MgScO(BO3) [Pnma] (gap: G0W0, wavelength: 589, thickness: 500) was studied in an independent-particle absorption spectrum (r²SCAN, shifted to G0W0's gap), where its calculated blueshift of the optical absorption onset from the electronic band gap equals 0.12 eV, its n at 589 nm equals 1.72 and its birefringence value (Δn) at λ = 589 nm equals 0.015.
strontium ruthenium oxide (Sr3Ru2O9) [P-1, No. 2] was studied in an independent-particle absorption spectrum (r²SCAN, shifted to HSE06's gap), where its calculated blueshift of the optical absorption onset from the electronic band gap equals 0.03 eV, its birefringence value (Δn) at λ = 589 nm equals 0.229 and its n at 589 nm equals 2.39.
Within an independent-particle absorption spectrum (r²SCAN+rVV10, shifted to HSE06's gap), MgHg2Cd2Te5 [R3m] (gap: HSE06, wavelength: 589, thickness: 30) is found to have a calculated blueshift of the optical absorption onset from the electronic band gap of 0.04 eV, a n at 589 nm of 3.12 and a birefringence value (Δn) at λ = 589 nm of 0.125.
Within an independent-particle absorption spectrum (r²SCAN, shifted to r²SCAN+rVV10's gap), strontium tin arsenide (Sr5Sn2As6) [Pbam, No. 55] is found to have a calculated blueshift of the optical absorption onset from the electronic band gap of 0.27 eV.
Pb2OF2 [P42/nmc, No. 137] was studied in an independent-particle absorption spectrum (r²SCAN, shifted to HSE06's gap), where its calculated blueshift of the optical absorption onset from the electronic band gap equals 0.25 eV, its birefringence value (Δn) at λ = 589 nm equals 0.023 and its n at 589 nm equals 2.07.
Within an independent-particle absorption spectrum (r²SCAN+rVV10, shifted to HSE06's gap), CdCu2GeSe3S [Cm, No. 8] is found to have a calculated blueshift of the optical absorption onset from the electronic band gap of 0.04 eV, a birefringence value (Δn) at λ = 589 nm of 0.222 and a n at 589 nm of 3.35.
Ba3Ga4O9 [P-1] (gap: HSE06, wavelength: 589, thickness: 500) was studied in an independent-particle absorption spectrum (r²SCAN, shifted to HSE06's gap), where its calculated blueshift of the optical absorption onset from the electronic band gap equals 0.25 eV, its n at 589 nm equals 1.79 and its birefringence value (Δn) at λ = 589 nm equals 0.024.
alpha-Al2O3 was studied in an independent-particle absorption spectrum (r²SCAN, shifted to HSE06's gap), where its calculated blueshift of the optical absorption onset from the electronic band gap equals 0.03 eV.
CaSnO3 [R-3] was studied in an independent-particle absorption spectrum (r²SCAN, shifted to HSE06's gap), where its calculated blueshift of the optical absorption onset from the electronic band gap equals 0.28 eV, its birefringence value (Δn) at λ = 589 nm equals 0.040 and its n at 589 nm equals 1.87.
CuAl2AsSe2 [I-4m2] was studied in an independent-particle absorption spectrum (r²SCAN, shifted to HSE06's gap), where its calculated blueshift of the optical absorption onset from the electronic band gap equals 0.12 eV.
Within an independent-particle absorption spectrum (r²SCAN+rVV10, shifted to HSE06's gap), LiTaTeO6 [R3] is found to have a calculated blueshift of the optical absorption onset from the electronic band gap of 0.39 eV, a birefringence value (Δn) at λ = 589 nm of 0.017 and a n at 589 nm of 2.07.
Within an independent-particle absorption spectrum (r²SCAN+rVV10, shifted to HSE06's gap), copper titanium selenide (Cu4TiSe4) [I-42m, No. 121] is found to have a calculated blueshift of the optical absorption onset from the electronic band gap of 0.38 eV, a birefringence value (Δn) at λ = 589 nm of 0.094 and a n at 589 nm of 3.65.
lithium copper indium telluride (LiCuIn2Te4) [I-4, No. 82] was studied in an independent-particle absorption spectrum (r²SCAN, shifted to HSE06's gap), where its calculated blueshift of the optical absorption onset from the electronic band gap equals 0.03 eV, its birefringence value (Δn) at λ = 589 nm equals 0.100 and its n at 589 nm equals 3.34.
yttrium scandium oxide (YScO3) [P63cm, No. 185] (gap: HSE06, wavelength: 589, thickness: 500) was studied in an independent-particle absorption spectrum (r²SCAN, shifted to HSE06's gap), where its calculated blueshift of the optical absorption onset from the electronic band gap equals 0.81 eV, its n at 589 nm equals 1.95 and its birefringence value (Δn) at λ = 589 nm equals 0.036.
Within an independent-particle absorption spectrum (r²SCAN, shifted to HSE06's gap), ZnSr2Ge2O7 [P-421m, No. 113] is found to have a calculated blueshift of the optical absorption onset from the electronic band gap of 0.05 eV, a birefringence value (Δn) at λ = 589 nm of 0.036 and a n at 589 nm of 1.73.
Within an independent-particle absorption spectrum (r²SCAN, shifted to HSE06's gap), rubidium tantalum bromide (Rb2Ta3Br9) [C2/m, No. 12] is found to have a calculated blueshift of the optical absorption onset from the electronic band gap of 0.11 eV, a birefringence value (Δn) at λ = 589 nm of 0.921 and a n at 589 nm of 3.42.
Within an independent-particle absorption spectrum (r²SCAN, shifted to HSE06's gap), lanthanum niobium tungsten oxide (La7Nb3W4O30) [P-1, No. 2] is found to have a calculated blueshift of the optical absorption onset from the electronic band gap of 0.08 eV, a birefringence value (Δn) at λ = 589 nm of 0.149 and a n at 589 nm of 2.21.
chalcopyrite ZnGeP2 [I-42d] (gap: own, wavelength: 589, thickness: 500) was studied in r2SCAN meta-GGA, where its calculated blueshift of the optical absorption onset from the electronic band gap equals 0.54 eV, its calculated EP at the smallest direct gap equals 0.00 eV, its n at 589 nm equals 3.54 and its birefringence value (Δn) at λ = 589 nm equals 0.048. Measurements on it find a refractive index of 3.1 (chalcopyrite, mid-infrared) and a size of the birefringence of 0.039 (single crystal, positive uniaxial).